Simulation summary

At the r²SCAN+D3(BJ)-ATM level, Zn₄Pd₂Pt₃ (112̄0) (space group P3̄m1, trigonal) (8.5 Å thick layer) shows an electronic DOS in a window of about ±0.2 eV centered on the Fermi energy of 0.314 states/eV per atom.

At the HSE06 level, AlPt₂ (100) (space group Pnma, orthorhombic) (8.1 Å thick layer) shows an electronic DOS in a window of about ±0.2 eV centered on the Fermi energy of 0.313 states/eV per atom.

At the PBEsol level, Al₃RhIr₂Hf₃ (101̄0) (space group P6̄2m, hexagonal) (12.4 Å thick layer) shows an electronic DOS in a window of about ±0.2 eV centered on the Fermi energy of 0.646 states/eV per atom.

According to HSE06, the (11-20) surface of Y2RhZn6 (space group P-3m1) (11.1 Å film) has an electronic DOS in a window of about ±0.2 eV centered on the Fermi energy of 0.476 states/eV per atom.